First-principles data

At the MS2 level, the (110) surface of Na3Bi in Fm-3m (5.4 Å film) shows an electron affinity of 2.9 eV. According to PBEsol, the (100) surface plane of MgSiO₃ in C2/m (15.5 Å film) has an electron affinity of 3.3 eV. According to rev-vdW-DF2, a free-standing 2D crystal of Tl₃As₅O₉ in P31m (1 layer) (remark: doubtful) has an electron affinity of 5.6 eV. According to r2SCAN+rVV10, a sheet of PbFBr in P4/nmm (2 layers) has an electron affinity of 4.2 eV. According to LDA, a free-standing 2D crystal of Sn₂AsBr in Pmn2₁ (2 layers) has an electron affinity of 5.0 eV. According to HSE06, the (100) surface of CuNbO3 in C2/m (10.2 Å film) has an electron affinity of 3.7 eV. At the LDA level, the (11-20) surface of HgZnSe2 in P3m1 (8.3 Å film) shows an electron affinity of 4.7 eV. At the r2SCAN level, the (010) surface of AgTlTe in Pnma (9.7 Å film) shows an electron affinity of 3.4 eV.